## SiOCH model surface of methylated a-SiO2 (2.8 Si-CH3/nm², 1.4 OH/nm²), tetrakis(dimethylamido)hafnium adsorbed on a full inhibitor layer of acetic acid (bound by AcOH + OH* → C2H3O2* + H2O; 0.7 per nm²), 1.45 nm² cell, gas at 10 Pa
transition-state theory on ωB97M-V//r2SCAN+rVV10 results
remark: not checked against measurements; one patch of a glass that a learned potential made; the slab may have a lower form; with estimated vibrations
log10 of the equilibrium fractional coverage by the intact molecule, ignoring reactions (250 °C): -7.5

## bare (110) face of tungsten, bis(dimethylamino)dimethylsilane adsorbed, 1.13 nm² cell, gas at 10 Pa
transition-state theory on optB88-vdW//r2SCAN+rVV10 results
remark: not checked against measurements
log10 of the equilibrium fractional coverage by the intact molecule, ignoring reactions (250 °C): -1.8